formula & symmetry & case & theory & remark & result \\
\hline
K$_{2}$MoO$_{7}$S & Cc & - & r2SCAN & - & incompressibility 24 GPa \\
CrN$_{2}$Re$_{3}$ & Amm2 & - & r2SCAN & - & formation enthalpy -0.3 eV per atom \\
Al$_{3}$C$_{3}$Dy & Pnma & - & HSE06 & 4f levels left out & theoretical band gap E$_{g}$ 0.7 eV \\
CuLiNaRbTe$_{2}$ & P$\bar{4}$m2 & - & HSE06+D3 & - & magnetic moment 0.0 Bohr magnetons per atom \\
BeGaPTe & R3m & - & r²SCAN+rVV10 & - & mean atomic volume 21 Å3/atom \\
BeS$_{3}$Zn$_{2}$ & Cc & (010) face & r²SCAN+rVV10 & - & IP 6.5 eV \\
GaGeIrYb & Pnma & - & r2SCAN & the magnetic order is undecided & site magnetic moment (max.) 0.30 μB; saturation magnetisation μ_0M_s 0.00 T; absolute DOS spin polarization at E$_{F}$ 0.00 %; lowest energy among non-FM spin configurations, referenced to FM 0.0 meV per magnetic atom \\
chalcopyrite AgGaSe2 & I-42d & (102) surface & r2SCAN & - & surface energy 0.4 J/m2 \\
CoPW & P$\bar{6}$2m & - & r2SCAN & - & theoretical band gap E$_{g}$ 0.0 eV \\
ErPt & Pnma & - & r2SCAN & - & mass per unit volume 14.20 g cm⁻³; energy above the convex hull of competing phases -92 meV atom⁻¹; density of states at the Fermi energy 0.52 per eV per atom \\
AlCo$_{3}$Zr$_{2}$ & P4$_{3}$32 & - & r2SCAN & - & site magnetic moment (max.) 1.49 μB; saturation magnetisation μ_0M_s 0.44 T; absolute DOS spin polarization at E$_{F}$ 2 %; lowest energy among non-FM spin configurations, referenced to FM 14 meV per magnetic atom \\
Be$_{3}$Cl$_{3}$PS$_{2}$Si & I2$_{1}$2$_{1}$2$_{1}$ & - & r²SCAN+rVV10 & - & mean atomic volume 18 Å3/atom \\